First-principles data

H at the (3 -4 0)/(2 -11 10) Σ75 asymmetric GB (52.2°) of fcc Cu, lowest configuration found in the search, areal density 8.34 solute atoms/nm²; RPBE (remark: not checked against measurements; a lower structure may exist); segregation energy from its most stable site in bulk Cu (negative if bound) (mean per solute atom) -0.23 eV